Computed values

- gas-phase ion-pair formation e⁻ + SnEt2Cl2 → SnEtCl2⁻ + C2H5⁺ + e⁻: CCSD(T)//ωB97X-D3(BJ) (remark: not checked against measurements) thermodynamic threshold energy at 0 K 7.76 eV
- indium and yttrium co-doped AlN, hexagonal BN-like polymorph with planarity enforced, 12.5% and 12.5% of cation sites respectively, relaxed lattice parameters and positions (zero stress), one Al$_{36}$In$_{6}$Y$_{6}$N$_{48}$ SQS, no configurational averaging: GGA-PBEsol (remark: not checked against measurements) energy above the wurtzite phase 215.8 meV per formula unit
- amorphous In-Zn oxide (In:Zn = 1:2), O atom (bonded to 4 Zn at 1.92 to 1.99 Å), defect-free, quenched sample 5: HSE06 on r2SCAN geometries (remark: such values missed their lab check; a learned potential made the glass) ¹⁷O quadrupolar coupling constant C_Q -2.44 MHz
- TiSi (Pnma), interstitial P, under 1 bar of P2, if no compound forms: r²SCAN (remark: not checked against measurements) log10 of the equilibrium concentration of dissolved P in atoms per host atom at 100 °C -33.8, log10 of the equilibrium concentration of dissolved P in atoms per host atom at 400 °C -21.0, log10 of the equilibrium concentration of dissolved P in atoms per host atom at 800 °C -14.9
- SiH$_{2}$Cl$_{2}$ + H$_{2}$ → SiH$_{3}$Cl + HCl (gas-phase protonolysis): PW6B95-D3(BJ)//ωB97X-D3(BJ) (remark: the same calculation in ωB97M-V missed its lab check on activation energies) enthalpic barrier at 298 K from infinitely separated reactants along the singlet reaction path 211.1 kJ mol⁻¹
- surface reaction Hf(NH$_{3}$)Br(ads) → Hf(HBr)(NH$_{2}$)(ads) on HfN(100) with Hf/N termination: RPBE//rev-vdW-DF2 (remark: the path's real top is probably higher; only an estimate, as no saddle converged; a reactant or product has no intact minimum) reaction barrier measured from the adsorbed reactant 1.76 eV
- Nb-doped In$_{2}$O$_{3}$ (Ia-3, 4.8×10²⁰ cm⁻³, 1.56% of In sites substituted), neutral dopant in a periodic supercell, site coordinated by 6 O, undoped r2SCAN lattice parameters, site symmetry 2, without SOC: TASK on r2SCAN geometries (remark: not checked against measurements) mean energy of the lowest Nb d level in the conduction band above the valence band edge 3.96 eV, lowest Nb d level in the CB, bottom relative to E$_{VBM}$ 3.84 eV, upper edge of the lowest Nb d resonance inside the conduction band, referenced to the VBM 4.13 eV, electron filling of the lowest Nb d-derived level in the conduction band 1 %, share on Nb of the lowest Nb d level in the conduction band 58 %
- post-reaction complex of the ligand exchange WBr5 + AlH(CH3)2 → WHBr4 + Al(CH3)2Br in the gas phase, doublet: ωB97X-D3(BJ) W-Br internuclear distance for the bond broken in going from reactants to products 2.62 Å, Mayer bond order of the reaction's scissile W–Br bond 0.63, Al-H internuclear distance for the bond broken in going from reactants to products 3.25 Å, Mayer bond order of the reaction's scissile Al–H bond 0.00, separation of the tungsten and hydrogen atoms between which the reaction forms a bond 1.69 Å, MBO of the W–H bond that forms in the reaction 0.91
- amorphous In-Zn oxide (In:Zn = 1:5), O atom (bonded to 2 In and 2 Zn; 3.48 Å from the defect) at interstitial H (charge -1; as H on metal; nearest metals Zn at 1.7 Å, Zn at 1.7 Å, Zn at 2.1 Å, Zn at 2.6 Å and In at 3.1 Å): LAK on r2SCAN geometries (remark: such values missed their lab check; a learned potential made the glass; usually not the lowest form at this charge) ¹⁷O quadrupolar coupling constant C_Q 2.58 MHz
- hydroxylated (101) face of α-cristobalite SiO$_{2}$ with 4.9 OH nm⁻² present as single silanols, band of the O-H stretch of OH bonded to Hf (the higher in wavenumber of 2 such; one mode per cell) at the reacting site after the step Hf-O-H* + SiMe3(NMe2) → Hf-O-SiMe3* + HNMe2 (earlier: HfCl4 binds at O-H and loses Cl as HCl, then H2O replaces the grafted group's Cl with OH, releasing HCl (three times)), 1.6 nm² surface cell: rev-vdW-DF2 (remark: another conformer than in r2SCAN+rVV10; the product may have lower forms) average length of the stretching bonds 0.969 Å
- c-boron nitride, H–vacancy complex (H$_{i}$–Vac$_{N}$), charge 0, C3v symmetry, local vibrational mode: the only one, mainly a stretch of B-H: RPBE at r2SCAN's lattice harmonic vibrational wavenumber 3180 1/cm
- monoclinic hafnium oxide, C–Ba complex (C$_{O}$–Ba$_{Hf}$), charge +1, spin 1/2, on the O site with 3 Hf at a mean 2.08 Å, about C1 symmetry, nucleus: Hf with 6 O at 2.07 to 2.22 Å and 1 C at 2.37 Å, 2.37 Å from the atom with the most spin: DD-PBE0 on HSE06 geometries (remark: this charge is never the stable one; the isotropic part lacks core polarization) ¹⁷⁷Hf isotropic hyperfine parameter a$_{iso}$ -14.8 MHz, dipolar ¹⁷⁷Hf hyperfine coupling constant T (A∥ = a$_{iso}$ + 2T) 1.84 MHz
- clean InP(110), reaction SiH4(g) → SiH3* + H* (dissociative adsorption; SiH3 goes to the P atom and H to the In atom) at two top atoms that face each other across a trough (bare In and bare P), 1.47 nm² cell: r2SCAN+rVV10 (remark: charges from the smooth valence density) total atomic charge from Bader analysis of the atoms that came from the gas, at the TS 0.11 e, summed Bader charge of the atoms from the gas phase in the adsorbed-product state 0.22 e
- gas-phase ligand exchange RuOF$_{4}$ + (CH$_{3}$)$_{3}$CNH$_{2}$ → RuO((CH$_{3}$)$_{3}$CNH)F$_{3}$ + HF: transition-state theory with Eckart tunneling on PW6B95-D3(BJ)//ωB97X-D3(BJ) (remark: the same calculation in ωB97M-V missed its lab check on rates; overstated, as the saddle lies below the reactants) decadic logarithm of the reaction rate constant in cm³ per molecule per second at 100 °C in the high-pressure limit -9.6, decadic logarithm of the reaction rate constant in cm³ per molecule per second at 200 °C in the high-pressure limit -10.2, decadic logarithm of the reaction rate constant in cm³ per molecule per second at 300 °C in the high-pressure limit -11.0, decadic logarithm of the reaction rate constant in cm³ per molecule per second at 400 °C in the high-pressure limit -11.5
- antipolar orthorhombic (Pbca) ZrO2 with Al on 12.5% of the cation sites and compensating vacancies on 3.12% of the O sites, clamped to the polar phase's (001) plane at -2% biaxial strain, in its own lowest orientation, one quasi-random Zr28Al4O62 cell: DFT-LDA (remark: not checked against measurements) theoretical energy gap (counting any defect levels) 3.53 eV
- reaction MoOCl$_{4}$* + Si* → MoOCl$_{3}$* + SiCl* on Si-terminated Mo$_{3}$Si(110) precovered with 8.9 Si per nm², supercell area of 1.35 nm²: harmonic transition-state theory on rev-vdW-DF2 (remark: this method missed its lab check on clean surfaces' barriers; an adsorbed state may be short-lived; it may split as it lands; only an estimate, as no saddle converged; may be too fast, as any rise to the separated fragments isn't counted) 200 °C forward rate constant per site at unit coverages, log10(k/s⁻¹) 12.7, 300 °C forward rate constant per site at unit coverages, log10(k/s⁻¹) 12.9, 400 °C forward rate constant per site at unit coverages, log10(k/s⁻¹) 12.9